Simulation summary

1. NiCl adsorbed on Ni-terminated δ-Ni2Si(100) (axes b < a < c) precovered with 13.4 Si per nm², 1.05 nm² cell: RPBE//rev-vdW-DF2 (remark: the same calculation in rev-vdW-DF2 missed its lab check on clean surfaces) energy of formation from Ni(s), HCl(g) and H₂(g) -0.99 eV, adsorption energy penalty vs. the clean surface (positive = weaker binding) 0.03 eV
2. shorted Hf₀.₅Zr₀.₅O₂-based FeCAP (Pca21 phase, (111) orientation) with Ir(111) electrodes, 6 cation planes thick, ordered alloy, fcc Ir strained to fit the film, abrupt single-domain model, polarization counted from cubic fluorite, with 1/2 O removed for each outermost cation at its top interface, polarized away from the top interface: r²SCAN+rVV10 (remark: not checked against measurements) out-of-plane polarization at the film center normalized to the bulk value 108 %
3. organosilica glass (SiCOH) with equimolar CH3 and Si (model composition Si₂₂C₂₂O₃₃H₆₆), reaction Si-CH3 + HBr → Si-Br + CH4 of one molecule with one Si-CH3 bond, single site chosen for a low-energy transition state: bond length 1.85 Å, Si under attack with 2 O and 2 C neighbors, departing C with 3 H and 1 Si neighbors and angles to the bond of 111°, 111° and 113°: r²SCAN+rVV10 (remark: barely checked against measurements; the glass is a bond-switching model; probably about 0.2 eV too low, to judge by coupled cluster on molecules) transition-state energy relative to the gas-phase molecule and pristine glass 0.98 eV, activation energy relative to the molecule's lowest-energy state next to the bond 1.31 eV
4. 4H-silicon carbide, Mg-Al pair (MgSi–AlSi), 4H polytype, charge -1, spin 1, on the hexagonal site of Si and the quasi-cubic site of Si, about Cs symmetry, nucleus: C with 3 Si at 1.86 to 1.87 Å and 1 Mg at 2.15 Å, 3.55 Å from the atom with the most spin: HSE06 smallest-magnitude principal value of the ¹³C hyperfine tensor -1.76 MHz, principal ¹³C hyperfine coupling constant of intermediate magnitude -2.09 MHz, principal ¹³C hyperfine coupling constant of largest magnitude 70.7 MHz, core contribution to A_iso(¹³C) -28.4 MHz
5. zinc-blende gallium phosphide, Zr on the Ga site (ZrGa), charge -1, spin 1, about Td symmetry, nucleus: P with 4 Ga at 2.35 to 2.36 Å, 9.74 Å from the atom with the most spin, mean of 12 alike: r²SCAN on HSE06 geometries atomic spin population (Voronoi partitioning) 0.003 electrons
6. polar orthorhombic (Pca21) Hf0.5Zr0.5O2 with Y on 6.25% of the cation sites and Ta on 6.25% of the cation sites, (001) film at 0% biaxial strain, one quasi-random Hf14Zr14Y2Ta2O64 cell, uniform polarization reversal with the polar and spacer layers swapping roles: r²SCAN+rVV10 mean anion shift relative to the cation sublattice 0.568 Å, path-averaged dynamical charge of the anion -1.96 e
7. the reaction Ir(EtCp)(chd)* + O* → Ir(cyclo[CH2CHCHCHCHCH])(EtCp)* + OH* on Ir(100), chd: 1,3-cyclohexadiene: harmonic transition-state theory on rev-vdW-DF2 (remark: this method missed its lab check on barriers; an adsorbed state has a lower form, perhaps behind a barrier; a lower path, on which other bonds change too, may exist) base-10 logarithm of the per-site forward rate constant in s⁻¹ at 200 °C and unit coverages 0.3, base-10 logarithm of the per-site forward rate constant in s⁻¹ at 300 °C and unit coverages 2.4, base-10 logarithm of the per-site forward rate constant in s⁻¹ at 400 °C and unit coverages 3.9
8. ZnTe (F-43m) at 6.25% As occupancy of the Te site (1.1×10²¹ As atoms per cm³), neutral dopant repeated periodically, cell clamped at the dopant-free r2SCAN+rVV10 lattice, SO coupling ignored: r²SCAN (remark: the same calculation in HSE06 missed its lab check) calculated carrier-induced bandgap shift at matched hole density (undoped host, uniform neutralising background) 0.020 eV, optical band gap widening (undoped host, same hole concentration, jellium background) 0.472 eV, conductivity effective mass of the undoped host with an equal hole concentration in jellium 0.547 m_0, unscreened plasma frequency ħω_p (undoped host, same hole density, compensating jellium) 1.67 eV
9. Ti substituting for Co at the coincidence interface of Si-terminated CoSi₂(111) with β-Si₃N₄(0001), substituting at the most open Co lattice site, areal density one solute per 0.49 nm², 4:1 cell matching, rotation angle 0°, Si₃N₄ in-plane strains of -1.2% and -1.2%: r²SCAN (remark: not checked against measurements; an idealized interface, with no sites tried inside the Si3N4; depends on the coverage, as the cell is narrow) segregation energy from its most stable form, off the lattice sites beside an empty Co site, in bulk CoSi2 (negative if bound) -0.56 eV
10. decomposition of surface-bound MoF₅ to surface-bound MoF₄ and F on Mo(110) with 14.3 coadsorbed Zn atoms per nm², cell cross-section 1.12 nm^2: RPBE//rev-vdW-DF2 (remark: the barrier may be too high, as the path starts above the reactants' lowest state) reaction barrier measured from the adsorbed reactant 0.04 eV, TS energy vs. gas-phase reactant 0.06 eV, ETS(covered) − ETS(clean), both relative to the gas phase 2.55 eV
11. clean Re(0001), reaction N2H4 → NHNH2* + H* (dissociative adsorption), periodic surface cell, 1.05 nm²: RPBE//r²SCAN+rVV10 (remark: not checked against measurements) ΔE_ads before reaction (negative if bound) -0.70 eV, energy of reaction, from isolated reactants to product -1.60 eV
12. clean Ge(100)-p(2×2) with buckled dimers, surface Ge atom (bonded to 3 Ge, and to I of the adsorbate; 0.5 Å below the adsorbate-free surface's top heavy atom) beside reacted HI (split into I (on Ge) and H (on Ge)), surface concentration Γ = 0.78 nm⁻²: PBEsol ΔSCF on r²SCAN+rVV10 geometries (remark: its lab check passed, but had no case like this; a 3p hole stands in for the 3d one; other products may be lower) Ge 3d5/2 BE (vs. E_vac of the adsorbate-free surface, one-point calibration to experiment) 34.11 eV, Ge 3d5/2 chemical shift referenced to the substrate's own Ge 3d5/2 line 0.29 eV
13. amorphous In-Ga-Zn oxide (In:Ga:Zn = 5:1:6), random atom, defect-free: LAK ΔSCF on r²SCAN geometries (remark: not checked against measurements; a learned potential made the glass) mean Zn 2p core-level binding-energy shift over 14 sites (relative to the Zn mean in the defect-free film) -0.03 eV, shift in Zn 2p core-electron binding energy (ΔCEBE) from the Zn average of the film without defects, minimum of 14 sites -0.43 eV, Zn 2p core-level shift (CLS) from the mean Zn 2p BE of the defect-free film, maximum across 14 sites 0.59 eV, Zn 2p binding energy shift scatter (1σ, 14 sites) 0.27 eV, average Zn 2p chemical shift for zinc bonded to 4 O (10 sites, relative to the mean zinc binding energy in the defect-free film) 0.00 eV, average Zn 2p chemical shift for zinc bonded to 5 O (4 sites, relative to the mean zinc binding energy in the defect-free film) -0.11 eV
14. an S vacancy with added F near the interface of amorphous HfO2 on monolayer MoS2, 1.5 Å into the monolayer MoS2 from interface 1: HISS (remark: one site in one model; one charge is only metastable; the same calculation in HSE06 missed its lab check) CTL (-1/-2) referenced to the VBM of single-layer MoS₂ 2.25 eV
15. Cu₂O (cuprous oxide) (Pn-3m, no. 224), H-Zn pair (Hᵢ–Zn_Cu), net charge 0, C1 with pseudo-Cs symmetry: HSE06 at r²SCAN's lattice (remark: the structure may be metastable in r2SCAN) H-Zn bond distance at the defect site 1.617 Å
16. adsorbate-free MgO(100), ordered monolayer of the amine C10H6F17N (R-NH2 → RNH2*, R = 1H,1H,2H,2H-perfluorodecyl), 2.84 molecules/nm², 1 per cell: rev-vdW-DF2 (remark: this kind of calculation missed its lab check; such changes were mostly too negative) change in work function after coating, taken as the vacuum-level step with band bending neglected -0.52 eV
17. β-gallium oxide, Li-C pair (LiGa–CO), charge +1, spin 1/2, on the Ga site with 6 O at a mean 2.00 Å and the O site with 4 Ga at a mean 2.01 Å, about Cs symmetry, nucleus: Li with 3 O at 1.78 to 1.92 Å and 1 C at 2.11 Å, part of the defect, 2.11 Å from the atom with the most spin: PBEsol on HSE06 geometries (remark: this charge is never the stable one) contact hyperfine coupling to the lithium-7 nucleus 18.5 MHz, lithium-7 axial hyperfine parameter (A∥ − a_iso)/2 3.77 MHz, ⁷Li quadrupolar coupling constant CQ -0.26 MHz, atomic spin population (Voronoi partitioning) 0.050 electrons
18. near-interface trivalent silicon (two Si back bonds, one O back bond), HfSiO₄ on Si(001), 0.7 Å into the Si from interface 1, the upper (001) face of Si against HfSiO4, total charge 0, reaction: Si-H + H′2 → Si-H′ + HH′: r²SCAN+rVV10 (remark: one path at one site in one model; the products have a lower arrangement; the same calculation in HSE06 missed its lab check) final-state energy minus the summed energies of the separate neutral passivated site and gas-phase H₂ molecule 0.27 eV
19. dissociation of adsorbed cyclo[CH₂CH₂CH₂CH₂CH₂CH] into cyclo[CH₂CH₂CH₂CH₂CHCH]* and H* on Si/Ti-terminated Ti₅Si₃(0001): harmonic transition-state theory on RPBE//rev-vdW-DF2 (remark: the program warned about an electronic state) log10(k1/s⁻¹), forward step, T = 200 °C 3.4, log10(k1/s⁻¹), forward step, T = 300 °C 5.2, log10(k1/s⁻¹), forward step, T = 400 °C 6.4, log10 of the site-normalized backward rate constant in s⁻¹ at unit coverages, 300 °C 0.8
20. Ru (ruthenium) (P6₃/mmc, no. 194), C_i-O_i defect pair, 96-site supercell, C–O distance 4.14 Å, no shared host neighbors, C coordinated by 6 Ru and O by 4 Ru: PBEsol on rescaled r²SCAN geometries (remark: not checked against measurements; may not be converged with the cell's size) binding energy of the complex (positive if association is favoured) 0.021 eV
21. aqueous In–P oxidation reaction between H₂O₂ and the In(OH)₂(H₂O)–PH₂ molecular cluster model of InP, 4 further explicit waters, etchant at 1 mol/L, a second alternative to the lowest path found, multistep oxidation: r²SCAN-D4/SMD//B3LYP-D4 (remark: this method missed its lab check; the metal has fewer neighbors than in many solids, so may react far more easily than its film; the metal may hold too few waters; ωB97M-V's barriers on metals are below measured ones) ΔG‡(25 °C, largest rise from reactants or any earlier minimum) 74.4 kJ/mol
22. bare Si(100), with buckled dimers (p(2×2)), band of the C-C stretch of CH bonded to two C and Hf (mixed with the bend of CH bonded to two C and Hf; the higher in wavenumber of 2 such; 2 modes per cell) at the reacting site after the step HfCp(NMe2)3 → Hf(C5H5)(NMe2)2* + NMe2*, 1.2 nm² cell: r²SCAN+rVV10 (remark: not checked against measurements; the product may have lower forms) out-of-plane IR intensity per cell 1.1 km/mol
23. non-crystalline ZrO₂ layer over a non-crystalline Al₂O₃ underlayer, O atom (bonded to 3 Zr at 2.01 to 2.19 Å; 2.5 Å from the defect's centre; 0.7 Å into the amorphous ZrO2 from the interface) at an O vacancy (charge 0; 1.9 Å into the amorphous ZrO2 from the interface) in a stack: HSE06 ΔSCF (remark: atoms' shifts narrowly missed their lab check; one small model of the interface) oxygen 1s binding energy minus its average over the interior of the amorphous ZrO₂ lacking the defect -0.02 eV
24. W at the coincidence interface of Rh(111) with N-terminated WC-type TaN(0001), one solute atom per 1.00 nm², matched at 16:13 surface cells, rotated by 13.9°, TaN strained by 1.5% and 1.5%: RPBE (remark: not checked against measurements; an idealized interface, with no sites tried inside the TaN) segregation energy at the most stable site, relative to a substitutional site in bulk Rh (negative = favorable segregation) -0.27 eV